Calculated properties

| Formula | Space group | Case | Functional | Result |
|---|---|---|---|---|
| monoclinic lanthanum copper selenide LaCuSe2 | P21/c | temperature: 300 | r2SCAN+rVV10 | maximum directional lattice thermal conductivity at room temperature from the Boltzmann transport equation with r2SCAN 1.80 W/(m·K); mean κ_lat at room temperature with no phonon–isotope scattering (r2SCAN phonon BTE) 1.56 W/(m·K); 4-phonon to total scattering rate ratio for heat-carrying modes (phonon BTE, r2SCAN, 300 K) 13 %; phonon mean-free-path at a normalised accumulated thermal conductivity of 0.5 at room temperature (Peierls–Boltzmann equation, r²SCAN) 28.5 nm |
| tetragonal yttrium silver antimonide YAgSb2 | P4/nmm | - | phonons alone in PBEsol, at 300 K | 300 K mean free path of conduction electrons 11.1 nm |